Computed values

Calculations on the polar orthorhombic Pca21 phase of ZrO$_2$ in which lanthanum replaces 6.25% of the cations, filling consecutive cation planes normal to c one at a time, and 1.56% of the oxygen atoms are removed for charge balance (unclamped Zr$_{30}$La$_2$O$_{63}$ supercell, homogeneous polarization inversion that interconverts the polar and nonpolar layers) with r2SCAN+rVV10 yield a volume per cation site (at the transition state) of 34.62 Å³ and a computed band gap (at the transition state) of 4.0 eV.